* CePt₄In (F4̄3m), under biaxial strain of +2% in the (001) plane: HSE06 density of states within about 0.2 eV of the Fermi level 0.553 states/eV per atom, energy relative to the unstrained cell 10.31 meV/atom, mean in-plane stress, positive in tension 4.282 GPa
* CrIr₂Ge (Fm3̄m): PBEsol+SOC density of states within about 0.2 eV of the Fermi level 0.802 states/eV per atom, largest spin moment on one atom 2.819 μB, largest orbital moment on one atom, in size 0.100 μB
* CaGe₂P₂ (R3̄m), under biaxial strain of +0.8% in the (0001) plane: HSE06 density of states within about 0.2 eV of the Fermi level 0.044 states/eV per atom
* D03-ordered triiron aluminide, under biaxial strain of +2% in the (111) plane: r2SCAN density of states within about 0.2 eV of the Fermi level 0.794 states/eV per atom, mean Fermi velocity 3.312 10⁵ m/s, spin polarisation near the Fermi level -58.03 %, largest spin moment on one atom 2.693 μB [observed: unstrained Fe3Al (D03, Fm-3m): ordered moment = 1.46 μB (for Fe, 298 K, A site, neutron diffraction)]
* TaW₂Cu (Fm3̄m): PBEsol (remark: doubtful) density of states within about 0.2 eV of the Fermi level 0.826 states/eV per atom
* AgCu₂Sn₄ (C2/m): HSE12 density of states within about 0.2 eV of the Fermi level 0.334 states/eV per atom
* In₃S₄ (Cmmm): r²SCAN-L density of states within about 0.2 eV of the Fermi level 0.139 states/eV per atom
* Mg₄Au₃Pb (R3̄m): LDA density of states within about 0.2 eV of the Fermi level 0.326 states/eV per atom
* Au2Ni3B2 (C2/m): r2SCAN density of states within about 0.2 eV of the Fermi level 0.361 states/eV per atom
* Y3Ir (Cmcm): TM density of states within about 0.2 eV of the Fermi level 1.179 states/eV per atom
* Mg₂ZnAl (Amm2): PBEsol density of states within about 0.2 eV of the Fermi level 0.380 states/eV per atom, mean Fermi velocity 9.200 10⁵ m/s, shear modulus (Hill average) 25.79 GPa, Young's modulus (Hill average) 66.81 GPa, energy relative to the P63/mmc structure -63.78 meV/atom, Poisson's ratio (Hill average) 0.295
* LaRu2GeSi (I4mm), +1.5% biaxial strain in the (001) plane: PBEsol density of states within about 0.2 eV of the Fermi level 0.455 states/eV per atom, energy relative to the unstrained cell 6.777 meV/atom, mean in-plane stress, positive in tension 4.173 GPa
* Ta₄RhAl (I422): HSE06 density of states within about 0.2 eV of the Fermi level 0.741 states/eV per atom, elastic constant C11 257.6 GPa, elastic constant C12 204.6 GPa, elastic constant C13 175.4 GPa, elastic constant C33 292.6 GPa, elastic constant C44 -10.01 GPa
* Sc2Zr3N4 (P-3m1): PBEsol (remark: doubtful) density of states within about 0.2 eV of the Fermi level 0.406 states/eV per atom
* Zn₂PbAs₃ (Cm): HSE06 density of states within about 0.2 eV of the Fermi level 0.352 states/eV per atom
* Ni4Rh (I4/m): PBEsol+SOC density of states within about 0.2 eV of the Fermi level 1.439 states/eV per atom, largest spin moment on one atom 0.739 μB, largest orbital moment on one atom, in size 0.049 μB
* CoPtNi2Si4 (Pm): r2SCAN density of states within about 0.2 eV of the Fermi level 0.258 states/eV per atom
* Ti₄TaCrC₄ (P3m1): HISS density of states within about 0.2 eV of the Fermi level 0.286 states/eV per atom, spin polarisation near the Fermi level 18.85 %
* Ti6CoZn (I4/mmm): r2SCAN density of states within about 0.2 eV of the Fermi level 0.889 states/eV per atom, spin polarisation near the Fermi level 5.67 %, largest spin moment on one atom 1.425 μB
* NbW₄Co₅ (P4/mmm): r2SCAN density of states within about 0.2 eV of the Fermi level 1.221 states/eV per atom
* Nb₂CSe₂ (R3̄m), under biaxial strain of +1% in the (0001) plane: LDA (remark: doubtful: the average over energy may be far from the value at the Fermi level itself, and can even change the other way) density of states within about 0.2 eV of the Fermi level 0.244 states/eV per atom
* LaPtGaN (P4/nmm), +2.4% strain along the [100] axis, no transverse cell relaxation: MN12-L density of states within about 0.2 eV of the Fermi level 0.298 states/eV per atom
* fcc iron, -0.5% [110] uniaxial strain: r²SCAN+SOC density of states within about 0.2 eV of the Fermi level 0.801 states/eV per atom, largest spin moment on one atom 2.849 μB, largest orbital moment on one atom, in size 0.040 μB [observed: unstrained Fe (γ, Fm-3m): ordered moment = 0.7 μB (for Fe, neutron diffraction)]
* PdNi₇ (P6̄m2): PBEsol density of states within about 0.2 eV of the Fermi level 1.973 states/eV per atom, spin polarisation near the Fermi level -82.28 %, largest spin moment on one atom 0.690 μB
* NiAs-type vanadium monosulfide (P6₃/mmc): AM05 density of states within about 0.2 eV of the Fermi level 0.713 states/eV per atom, mean Fermi velocity 3.799 10⁵ m/s
* Ru₄RhNi (P3m1), pressure: 2.5 GPa: BEEF-vdW density of states within about 0.2 eV of the Fermi level 1.112 states/eV per atom
* PO₂ (I4₁/amd): WC density of states within about 0.2 eV of the Fermi level 0.297 states/eV per atom
* Ca2Pd3AgGa4 (P-4m2), -0.5% biaxial strain in the (001) plane: r2SCAN density of states within about 0.2 eV of the Fermi level 0.487 states/eV per atom, mean in-plane stress, positive in tension -0.251 GPa
* Au₃Ge (Pm3̄m): PBEsol density of states within about 0.2 eV of the Fermi level 0.292 states/eV per atom, mean Fermi velocity 8.974 10⁵ m/s, shear modulus (Hill average) 8.68 GPa, Young's modulus (Hill average) 25.50 GPa, energy relative to the Pmmn structure 49.80 meV/atom, Poisson's ratio (Hill average) 0.469
* Mo3PtB4 (Pmmm), +1.5% uniaxial strain along [100], other dimensions held: WC density of states within about 0.2 eV of the Fermi level 0.495 states/eV per atom
* La₂RhPt₃Ge₄ (P4̄m2), fixed La₂RhPt₃Si₄ cell: PBEsol (remark: doubtful) density of states within about 0.2 eV of the Fermi level 0.567 states/eV per atom
* Ca2LaInSi (I4mm), -1.5% biaxial strain in the (001) plane: HSE06 density of states within about 0.2 eV of the Fermi level 0.697 states/eV per atom